1. a-Al2O3 (7.2 OH/nm²), band of the Hf-Cl stretch of Cl bonded to Hf (one mode per cell) at the reacting site after the step O-H* + HfCl4 → O-HfCl3* + HCl, slab model with a cell area of 1.1 nm²: rev-vdW-DF2 (remark: such values missed their lab check in r2SCAN+rVV10; one small patch, and a learned potential made the glass; other bonds also changed, which the equation doesn't show; the product may have lower forms; less sure, as it couples to atoms that were held) harmonic wavenumber 346 cm-1
2. pristine Ir(111), band of the umbrella of CH3 bonded to C (2 modes per cell) at the reacting site before the step ZnEt* → Zn* + Et* (earlier: ZnEt2 dissociates at its bond to Et), slab model with a cell area of 1.0 nm²: DFT (PBEsol) (remark: such values missed their lab check in r2SCAN+rVV10) harmonic wavenumber (intensity-weighted mean) 1333 cm-1
3. pristine Co(0001), band of the symmetric Co-O stretch of O bonded to three Co and Mo (mixed with the Mo-O stretch of O bonded to three Co and Mo; one mode per cell) at the reacting site after the step MoOCl4 → MoOCl3* + Cl*, slab model with a cell area of 0.8 nm²: rev-vdW-DF2 (remark: such values missed their lab check in r2SCAN+rVV10; the product may have lower forms) harmonic wavenumber 356 cm-1
4. 4H-SiC, phosphorus–sulfur defect pair (PSi–SC), 4H polytype, charge +1, Cs symmetry, local vibrational mode: the highest of 3, mostly of atoms other than the defect's P, in a phonon gap: HSE06 at r2SCAN's lattice (remark: its lab check passed, but had no case like this) harmonic wavenumber 696 cm-1
5. β-phase Si3N4 (0001) surface with areal densities of 6.0 NH2/nm² and 6.0 NH/nm², gain peak (mostly the N-H stretch of hydrogen-bonded NH2 bonded to Hf and Si) in the infrared difference spectrum (after less before, reacting groups only, field normal to the surface, 20 cm-1 line width) of the step N-HfCl2(NH2)* + NH3 → N-HfCl(NH2)2* + HCl (earlier: HfCl4 binds at N-H and loses Cl as HCl, then NH3 replaces the grafted group's Cl with NH2, releasing HCl), slab model with a cell area of 1.5 nm²: r2SCAN+rVV10 (remark: such values missed their lab check in r2SCAN+rVV10; the product may have lower forms) harmonic wavenumber 3171 cm-1
6. a-SiO2 (4.1 OH/nm²), band of the symmetric C-H stretch of CH2 bonded to C and Si (one mode per cell) at the reacting site after the step O-H* + O-Si(nPr)Cl2* → (O)2Si(nPr)Cl* + HCl (earlier: Si(nPr)Cl3 binds at O-H and loses Cl as HCl), slab model with a cell area of 1.5 nm²: DFT (PBEsol) (remark: such values missed their lab check in r2SCAN+rVV10; one small patch, and a learned potential made the glass; the product may have lower forms) harmonic wavenumber 2933 cm-1
7. hafnon (HfSiO4), titanium–hydrogen defect pair (Ti_Hf–H_i), charge 0, C1 symmetry, local vibrational mode: the highest of 3, mainly a stretch of O-H: HSE06 at r2SCAN's lattice harmonic wavenumber 3469 cm-1
8. TiN(111), with a full layer of O in the places of the next N, and H on one O in three, band of the umbrella of CH3 bonded to Si (3 modes per cell) at the reacting site after the step O-H* + SiMe3(NMe2) → O-SiMe3* + HNMe2, 0.9 nm² cell: r2SCAN+rVV10 (remark: such values missed their lab check in r2SCAN+rVV10; an idealized termination; the product may have lower forms) harmonic wavenumber (intensity-weighted mean) 1266 cm-1, harmonic wavenumber with D in place of H 995 cm-1
9. rhombohedral AlLaO3 (#167), nitrogen–nitrogen defect pair (NO–NO), charge 0, C1 symmetry, local vibrational mode: the only one found about its light atoms: DFT (r2SCAN) (remark: its lab check passed, but had no case like this) harmonic wavenumber 820 cm-1, harmonic wavenumber (¹⁵N in place of ¹⁴N at both of the defect's N) 813 cm-1
10. bare Ru(0001), band of the Si-C stretch of CH3 bonded to Si (the lower in wavenumber of 2 such; one mode per cell) at the reacting site after the step SiMe3* → SiMe2* + Me* (earlier: SiMe3(NMe2) dissociates at its bond to NMe2), 1.0 nm² cell: rev-vdW-DF2 (remark: such values missed their lab check in r2SCAN+rVV10; the product may have lower forms) harmonic wavenumber 581 cm-1
11. pristine Mo(110), band of the symmetric Mo-C stretch of C bonded to three Mo and O (one mode per cell) at the reacting site after the step W(CO)6 → W(CO)5* + CO*, slab model with a cell area of 1.1 nm²: r2SCAN+rVV10 (remark: such values missed their lab check in r2SCAN+rVV10; the product may have lower forms) harmonic wavenumber 528 cm-1
12. molybdenite (MoS2) (#194), oxygen–titanium defect pair (OS–TiMo), 2H polytype, at the measured lattice, charge -1, Cs symmetry, local vibrational mode: the highest of 3: DFT (PBEsol) harmonic wavenumber 543 cm-1
13. (111)-oriented silicon with hydrogen surface termination outside the reaction site, band of the bend of GeH bonded to three Si (2 modes per cell) at the reacting site before the step Cl* + H* → HCl(g) (at two neighbouring top atoms (Ge-Cl and Ge-H)), slab model with a cell area of 1.2 nm²: r2SCAN+rVV10 harmonic wavenumber (intensity-weighted mean) 570 cm-1, harmonic wavenumber with D in place of H 407 cm-1
14. zinc-blende GaAs (#216), arsenic–beryllium defect pair (AsGa–BeGa), charge +1, Cs symmetry, local vibrational mode: the 3rd highest of 3: HSE06 at r2SCAN's lattice harmonic wavenumber (64-site cell, one k-point) 426 cm-1
15. bixbyite Sc2O3, hydrogen–hydrogen defect pair (H_i–H_i), charge 0, C1 symmetry, local vibrational mode: the 3rd highest of 4, mainly a rattling of the whole H2 molecule: PBEsol at r2SCAN's lattice (remark: the structure may be metastable in r2SCAN) harmonic wavenumber 859 cm-1
16. wurtzite GaN (P63mc), N on Ga's site, charge +3, Cs symmetry, local vibrational mode: the 3rd highest of 6: HSE06 at r2SCAN's lattice harmonic wavenumber 920 cm-1